formula; system; functional; result
second intermediate in the aqueous cleavage of the Si-As bond of SiF3-AsH2 (a cluster model of arsenic-doped silicon) by F⁻; "3 further explicit waters, etchant at 1 mol/L, associative path; at this point: adduct"; ωB97M-V/SMD//B3LYP-D4; "Wiberg bond order between the central Si and the leaving As 0.75; IAO charge on the central Si atom 1.76 e; intrinsic atomic orbital (IAO) charge of the departing arsenic -0.27 e; WBI of the newly formed Si–O bond 0.36"
first transition state in the aqueous cleavage of the Si-As bond of SiH2(OH)-AsH2 (a cluster model of arsenic-doped silicon) by OH⁻ with N(CH3)4⁺; "3 further explicit waters, etchant at 1 mol/L, its parts already together, associative path; at this point: Si-O forms and H transfer"; ωB97M-V/SMD//B3LYP-D4; "Wiberg bond order between the central Si and the leaving As 0.89; IAO charge on the central Si atom 0.99 e; intrinsic atomic orbital (IAO) charge of the departing arsenic -0.16 e; Wiberg bond order (WBO) of the forming silicon–oxygen bond 0.26"